DFT results

With r²SCAN, we obtain for potassium hopping between interstitial positions in theta-Al$_{2}$O$_{3}$ (path: the lowest for long-range travel along one line, charge +1) (remark: not checked against measurements) a migration barrier of 0.74 eV, a migration volume ΔV$_{m}$ = ∂E$_{m}$/∂P of 2.1 Å^3, a rate of change of the diffusion barrier with equibiaxial tensile strain in the (001) plane of -362 meV/% and a strain sensitivity of the diffusion (migration) barrier, ∂E$_{m}$/∂ε, uniaxial stress along [100], tension positive of -126 meV/%.
With HSE, we obtain for germanium-site magnesium in alpha-quartz GeO$_{2}$ in P3$_{1}$21 (charge +2, spin 2, about C1 symmetry, nucleus: Ge with 4 O at 1.72 to 1.82 Å, 3.42 Å from the atom with the most spin) (remark: a lower, rearranged state exists; the ground state is unsure) an e²qQ/h of ⁷³Ge of -41.7 MHz, an EFG asymmetry (V$_{xx}$ − V$_{yy}$)/V$_{zz}$ of 0.19, a Voronoi atomic spin population ρ of -0.011 electrons, an integrated s spin density inside the atomic PAW sphere of -0.006 electrons, a PAW-sphere p spin population of the atom of -0.014 electrons and an atomic d spin population ρ$_{d}$ (PAW sphere) of 0.003 electrons.